{"compound": "amorphous InGaZnO4", "system": "O atom (neighbours Ga at 1.80 Å (which has 4 O), Zn at 1.86 Å (4 O), In at 2.18 Å (6 O); 2.37 Å from the defect) at interstitial H (charge 0; as H on metal; nearest metals Zn at 1.9 Å, In at 2.7 Å, Ga at 2.9 Å, Ga at 3.2 Å and In at 3.2 Å)", "method": "HSE06 on r2SCAN geometries", "remark": "a learned potential made the glass; the structure isn't a minimum in HSE06; this form is never the stable one in HSE06", "¹⁷O isotropic hyperfine coupling constant [MHz]": -36.8, "principal ¹⁷O hyperfine coupling constant of smallest magnitude [MHz]": -13.6, "¹⁷O hyperfine tensor eigenvalue of second-largest magnitude [MHz]": -13.9, "principal ¹⁷O HFCC (largest in magnitude) [MHz]": -82.8}
{"compound": "monoclinic Hf0.5Zr0.5O2, space group P21/c, doped with barium (3.12% of cation sites) and containing 1.56% compensating oxygen vacancies", "system": "lattice-matched to the polar phase's (111) plane under +1% biaxial strain, own minimum-energy orientation, cation disorder from a single Zr16Hf15BaO63 SQS", "method": "r2SCAN+rVV10", "Born effective charge Z* of Ba (average) [e]": 2.90, "Born effective charge Z* of Hf (average) [e]": 5.20, "Born effective charge Z* of Zr (average) [e]": 5.26, "Born effective charge Z* of O (average) [e]": -2.62}
{"compound": "hydrogen-terminated 4H-SiC(0001) with a single Si–H bond on every outermost Si atom", "system": "O atom (in OH; bonded to H, and to Si of the surface; donating an H bond to N) of reacted N2O (split into N2 (with no bond to the surface) and OH (with H from the slab, on Si)), coverage = 1.02/nm2", "method": "r2SCAN on r2SCAN+rVV10 geometries", "remark": "other products may be lower", "Q_Bader of O (ground state) [e]": -1.48, "Bader charge on O in the core-hole state, including the charge of the hole [e]": -0.86, "number of electrons gained by the adsorbate on core-hole formation from Bader analysis, which overestimates the charge transfer": 0.20}
{"compound": "clean Si-Co-Si trilayer-terminated CoSi2(111)", "system": "S atom (in F3S; bonded to 3 F, and to Co of the surface) of reacted SF6 (split into F3S (on Co) and 3 × F (on Si)), coverage = 0.91/nm2", "method": "r2SCAN+rVV10", "remark": "other products may be lower", "minimum bond distance r_min(S–F) [angstrom]": 1.57, "longest S–F bond length [angstrom]": 1.58, "length of the S-Co bond to the substrate [angstrom]": 1.91, "height along the surface normal, measured from the adsorbate-free slab's topmost heavy atom [angstrom]": 1.9}